Calculated properties

| Compound | Space group | System | Method | Result | expt. |
|---|---|---|---|---|---|
| rhombohedral GeSe | - | - | GW (G0W0 from PBE) | calculated band gap 0.59 eV | GeSe (Pnma): band gap 1.08 eV (indirect) |
| trigonal HfZrS2Se2 | P-3m1 | +1% equibiaxial strain in (0001) | HSEsol | calculated smallest direct gap 1.741 eV | - |
| 2H-GaP | - | - | LAK | transverse speed of sound in a polycrystal 4.150 km/s; elastic Debye temperature 495.1 K | GaP (F-43m): transverse speed of sound 3.75 km/s; GaP (sphalerite, F-43m): Debye temperature 446 K |
| orthorhombic IrCu2NiAl4 | Pmm2 | - | DFT-PBEsol | formation energy -0.52 eV/atom | - |
| monoclinic Sr2VAl3O8 | P2_1 | - | PBE+U | formation energy -3.24 eV/atom | - |
| rhombohedral LiAsF6 | R-3 | [11-20]–[1-100] shear strain: +3.38% | DFT-PBEsol | lowest optical phonon at the zone centre (negative if imaginary) 80.76 cm⁻¹; mean electronic relative permittivity 2.059; long-wavelength refractive index (mean over directions) 1.435 | - |
| tetragonal MoSn2 | I4/mmm | - | DFT-PBEsol | bulk modulus 138 GPa | - |
| rhombohedral RbLaS2 | R-3m | uniaxial strain ε = +0.8% along [0001] | DFT-r2SCAN | hole mass (harmonic mean over directions) 0.746 m_e | - |